Calculated properties

Crystal  Case  Functional  Remark  Polymorph energy of the bulk from which the slab was cut, measured from the monoclinic (P21/c) bulk [meV per cation]
free-standing (001) slab of polar orthorhombic (Pca21) HfO₂ with 6 cation layers  polar axis c, with 2 × (O added as a peroxide) on each face per 26 Å² cell, faces named by its polarization as cut  r²SCAN+rVV10  not checked against measurements  44.8
unsupported (001) nanosheet comprising 3 cationic layers of m-Hf₀.₅Zr₀.₅O₂ (P21/c)  Hf and Zr in alternate planes, bare  PBEsol on r²SCAN+rVV10 geometries  not checked against measurements  0.1